DFT results

[DFT (PBEsol)] SnSiO4 [Cmmm], (010) surface, 12.9 Å film: surface energy = 1.24 J/m2
[DFT-LDA] ordered BaI₁.₇₅Cl₀.₂₅ [Pm, monoclinic]: formation energy per atom = -2.28 eV per atom
[DFT (PBEsol)] Al3GaP3As [Cm]: mean atomic volume = 20.9 Å³ per atom
[DFT (PBEsol)] CoAg (112̄0) [P6̄m2, hexagonal], 8.0 Å thick film: avg. NN distance rNN = 2.436 Å, slab thickness between the outermost nuclei = 7.099 Å, separation of the closest pair of atoms = 2.216 Å